Simulation summary

| compound | space group | case | functional | theoretical band gap Eg [eV] |
|---|---|---|---|---|
| Sr2NbN3 | C2/c | - | HSE03 | 3.16 |
| tetragonal MgZrAu | No. 129 | - | HSE | 0.00 |
| monoclinic SnPtSe4 | No. 12 | - | revTPSS | 0.60 |
| orthorhombic C6H6O7 | No. 19 | at a pressure of 1 GPa | optB86b-vdW | 4.35 |